{"compound": "zincblende GeSi", "system": "In incorporated on the Ge sublattice", "method": "HSE06", "distance from the In atom to its nearest neighbour, Si (charge 0) [Å]": 2.49, "displacement of the In atom from the lattice site (charge 0) [Å]": 0.03, "distance from the In atom to its nearest neighbour, Si (charge -1) [Å]": 2.48, "displacement of the In atom from the lattice site (charge -1) [Å]": 0.00}
{"compound": "3C-carborundum", "space_group": "F-43m", "system": "In incorporated on the C sublattice", "method": "HSE06", "distance from the In atom to its nearest neighbour, Si (charge +4) [Å]": 2.39, "displacement of the In atom from the lattice site (charge +4) [Å]": 0.16, "distance from the In atom to its nearest neighbour, Si (charge +3) [Å]": 2.36, "displacement of the In atom from the lattice site (charge +3) [Å]": 0.15, "distance from the In atom to its nearest neighbour, Si (charge +2) [Å]": 2.35, "displacement of the In atom from the lattice site (charge +2) [Å]": 0.02}